At the r2SCAN meta-GGA level, rhombohedral Zn2Y2Se (space group R-3m, no. 166) shows an interband ε2 (0.5 eV) of 30, an interband ε2 (0.75 eV) of 25, an interband ε2 (1 eV) of 22, an interband ε2 (1.25 eV) of 21, an interband ε2 (1.5 eV) of 15 and an interband ε2 (2 eV) of 8.4.

At the r2SCAN meta-GGA level, Au5Si2Bi2 (space group P-1) shows an elastic constant (C44) of 12.2 GPa, an elastic constant (C55) of 16.8 GPa, an elastic constant (C66) of 6.3 GPa, an elastic constant (C14) of 5.4 GPa, an elastic constant (C15) of -0.2 GPa and an elastic constant (C16) of 0.7 GPa.

At the r2SCAN meta-GGA level, TiP2 (space group Pnma) shows a plasma frequency of 2.04 eV, a rms Fermi velocity of 3.54 ×10⁵ m/s, a resistivity times mean free path of 45.3 ×10⁻¹⁶ Ω m², a lowest plasma frequency of 1.70 eV, a highest plasma frequency of 2.25 eV and a resistivity times mean free path along best axis of 37.5 ×10⁻¹⁶ Ω m².

At the r2SCAN+rVV10 level, monoclinic Cs2SiTe2S (space group C2/m, no. 12) shows a band centre from the valence band top (filled shells, Te 5p) of -1.00 eV, an electrons per atom (filled shells, S 3p) of 4.7 and a band centre from the valence band top (filled shells, S 3p) of -3.28 eV.